DFT results

Q: What does ωB97M-V//ωB97X-D3(BJ) give for gaseous GaCl(NH2) (name: amidochlorogallium)?
A: The Ga 4s character of the excess-electron orbital in the relaxed anion is 46 %, the Ga 4p character of the excess-electron orbital in the relaxed anion is 20 %, the Cl 3p character of the excess-electron orbital in the relaxed anion is 16 %, the N 2p character of the excess-electron orbital in the relaxed anion is 8 %, the fraction of the relaxed anion's excess-electron orbital outside the occupied free-atom shells is 5 % and the root-mean-square orbital radius r_rms of the excess electron (relaxed anion) is 2.0 Å.

Task: estimate the ωB97M-V//ωB97X-D3(BJ) result for gaseous GaCl2(NMe2) (name: dichloro(dimethylamido)gallium).
Answer: Ga 4s character of the excess-electron orbital in the relaxed anion 31 %, Ga 4p character of the excess-electron orbital in the relaxed anion 24 %, Cl 3p character of the excess-electron orbital in the relaxed anion 18 %, N 2p character of the excess-electron orbital in the relaxed anion 14 %, fraction of the relaxed anion's excess-electron orbital outside the occupied free-atom shells 7 % and root-mean-square orbital radius r_rms of the excess electron (relaxed anion) 2.1 Å